Formula & Symmetry & Method & Result & measured \\
\hline
LiAlH4 & P2/c & r2SCAN & D$_{calc}$ 1.25 g/cm3; cohesive energy per atom 2.64 eV per atom & LiAlH4 (P21/c): density 917 kg/m³, or 0.917 g/cm³ (298 K), cohesive energy 1472.7 kJ/mol (298 K) \\
Tl$_2$SnS$_3$ (thallium tin sulfide) & Pnma & r²SCAN+rVV10 & D$_{calc}$ 6.21 g/cm3; signed distance to the hull of all other phases (positive above) 45 meV/atom; cohesive energy per atom 3.37 eV per atom & Tl2SnS3 (monoclinic, C2/m): density 6.34 g/cm³ \\
ThFeC$_2$ (thorium iron carbide) & Cc & r2SCAN & D$_{calc}$ 9.76 g/cm3; cohesive energy per atom 6.71 eV per atom & - \\
PmMn$_2$Ge$_2$ (promethium manganese germanide) & I4/mmm & r2SCAN & D$_{calc}$ 7.07 g/cm3; signed distance to the hull of all other phases (positive above) -126 meV/atom; N(E$_F$) 0.46 per eV per atom & - \\
GeV$_2$O$_7$ & P2$_1$/c & r²SCAN+rVV10 & D$_{calc}$ 4.83 g/cm3; signed distance to the hull of all other phases (positive above) 82 meV/atom; cohesive energy per atom 5.63 eV per atom & - \\
colusite Cu$_{13}$CrGe$_3$S$_{16}$ & - & r2SCAN & D$_{calc}$ 4.61 g/cm3; signed distance to the hull of all other phases (positive above) 1 meV/atom; cohesive energy per atom 3.87 eV per atom; N(E$_F$) 0.30 per eV per atom & - \\
La-V-Al compound LaVAl$_2$ & Pmmn & r2SCAN & D$_{calc}$ 4.57 g/cm3; cohesive energy per atom 4.32 eV per atom; N(E$_F$) 0.573 per eV per atom & - \\
Cu2Ge2O5 & P2/m & r2SCAN & D$_{calc}$ 6.07 g/cm3; signed distance to the hull of all other phases (positive above) 62 meV/atom; cohesive energy per atom 4.63 eV per atom & - \\
La$_2$WO$_5$ (lanthanum tungsten oxide) & Pmmm & r2SCAN & D$_{calc}$ 7.36 g/cm3; signed distance to the hull of all other phases (positive above) 75 meV/atom; cohesive energy per atom 6.91 eV per atom & - \\
NbO(SeO3)F & P31 & r²SCAN+rVV10 & D$_{calc}$ 4.06 g/cm3; signed distance to the hull of all other phases (positive above) 31 meV/atom; cohesive energy per atom 5.18 eV per atom & - \\
ZnHfRuO$_6$ (zinc hafnium ruthenium oxide) & P2$_1$/c & r2SCAN & D$_{calc}$ 7.55 g/cm3; signed distance to the hull of all other phases (positive above) 123 meV/atom; cohesive energy per atom 5.39 eV per atom; N(E$_F$) 0.15 per eV per atom & - \\
TiTa7Fe4Ir6Sn8 & R3m & r2SCAN & D$_{calc}$ 12.79 g/cm3; signed distance to the hull of all other phases (positive above) 48 meV/atom; cohesive energy per atom 6.11 eV per atom; N(E$_F$) 0.22 per eV per atom & - \\